Simulation summary

| Formula | System | Functional | Remark | Result |
|---|---|---|---|---|
| amorphous CaMgSi$_{2}$O$_{6}$ network | reaction Si-O + NH3 → Si-NH2 + H-O of one molecule with one Si-O bond, final state for a typical Si–O bond (1.68 Å), Si coordinated by 4 O, leaving O coordinated by 2 Si and 1 Mg, angles to the bond 96° and 126° | r²SCAN+rVV10 | a learned potential made the glass; other bonds change too | distance between the attacked Si and the leaving O 2.79 Å; r(Si_attacked–N_molecule) 1.75 Å; N(molecule)–H(transferred) distance 2.90 Å; O···H distance (leaving atom to transferred atom) 1.00 Å |
| amorphous SiOₓ with x = 1.75 (modelled as Si40O70) | reaction Si-O + HBr → Si-Br + H-O of one molecule with one Si-O bond, at one 1.63 Å bond picked as typical, with the attacked Si bonded to 3 O and 1 Si, and the leaving O to 2 Si at an angle of 147° to the bond, with the molecule beside it, before it reacts | r²SCAN+rVV10 | the glass is a bond-switching model | distance between the attacked Si and the leaving O 1.63 Å; r(Si_attacked–Br_molecule) 3.15 Å; Br(molecule)–H(transferred) distance 1.43 Å; O···H distance (leaving atom to transferred atom) 3.78 Å |